BaCrF6 (R-3) | DFT-PBEsol | elastic modulus C44: 2.68 GPa | highest spin moment of any atom: 1.686 Bohr magnetons
TaLaAs (P4/nmm, tetragonal), using the LaZrAs cell parameters | SCAN | DOS within ~0.2 eV of EF: 1.058 states/eV per atom
CdMgSi₂As₄ (I4̄, tetragonal) | DD-PBE0 | calculated smallest valence-to-conduction band gap at the same k-point: 1.717 eV
Al₃Zn₂NiY₃ (P6̄2m, hexagonal) | HSEsol | DOS within ~0.2 eV of EF: 0.465 states/eV per atom
CuLa₃Ge₃ (Imm2, orthorhombic), -2% equibiaxial strain in (001) | HISS | DOS within ~0.2 eV of EF: 0.650 states/eV per atom | E_strain: 8.982 meV per atom | mean in-plane stress (negative in compression): -3.078 GPa
PdRuTi₄ (P4/mmm, tetragonal) | DFT-r2SCAN | ρλ along the c-axis: 17.04 10⁻¹⁶ Ω m²
magnesium indium sulfide (MgIn₂S₄) (I4̄2m, tetragonal), using the MgIn₂Se₄ cell parameters | DFT-PBEsol (remark: without LO-TO splitting) | ω_max(Γ): 307 cm-1
ordered Mg₀.₅Hg₀.₅Te (P4̄m2, tetragonal), -1% equibiaxial strain in (001) | DFT-HSE06 | average volume per atom: 34.3 Å³/atom
Al₃NiCoRu (P4mm, tetragonal), -2% equibiaxial strain in (001) | DFT-HSE06 | calculated band-gap energy: 0.00 eV
half-Heusler IrTiSb (F4̄3m, cubic) | DFT-PBEsol | average volume per atom: 19.0 Å³/atom
Al₇P₄As₃ (R3, rhombohedral) | BEEF-vdW | formation energy: -0.58 eV/atom
Ti₆N₂O (P3̄1m, trigonal) | DFT (LDA) | average volume per atom: 11.7 Å³/atom
TaRhCoZn (I-4m2) | MACE-MPA-0 (machine-learned potential) | lowest zone-center optical phonon frequency (negative if imaginary): 117.9 cm-1
MgZnCd2Te4 (Cm), -1.5% biaxial strain in the (010) plane | DFT-PBEsol (remark: without LO-TO splitting) | ω_max(Γ): 263 cm-1
Y6Ge2TeSe3 (C2) | DFT-HSE06 | calculated band-gap energy: 0.00 eV
barium aluminum tantalate (Ba₂AlTaO₆) (Fm3̄m, cubic) | DFT (LDA) | mean high-frequency relative permittivity: 4.693 | isotropically averaged refractive index n(λ → ∞): 2.166 | birefringence Δn (ne − no): 0.000
AlPd₂LaMg (I4̄m2, tetragonal) | DFT (LDA) | average volume per atom: 19.5 Å³/atom
LiPd₂Pt (P4/mmm, tetragonal) | DFT-HSE06 | calculated band-gap energy: 0.00 eV
Ca2Zn3Se4Te (Imm2) | HSEsol+SOC | calculated smallest valence-to-conduction band gap at the same k-point: 1.766 eV
Te₄As₃PI₄ (P3m1, trigonal) | r²SCAN+rVV10 (remark: doubtful: it includes the strain energy of another functional's geometry) | formation energy: -0.21 eV/atom
AlGaIn₆As₈ (R3m, rhombohedral), using the In₆GaAlP₈ cell parameters | DFT-HSE06 | calculated band-gap energy: 0.97 eV
ordered AlSe₀.₇₅S₀.₂₅ (Cm, monoclinic) | rVV10 | calculated smallest valence-to-conduction band gap at the same k-point: 1.477 eV
GaSr₂O₃H (I4mm, tetragonal) | DFT-r2SCAN (remark: without LO-TO splitting) | ω_max(Γ): 932 cm-1
RuWV₃Ta (Imm2, orthorhombic) | DFT (LDA) (remark: doubtful: it includes the strain energy of another functional's geometry) | alloy formation enthalpy from the P4/mmm parent compounds Ta₄WRu and V₄WRu: 34.89 meV per atom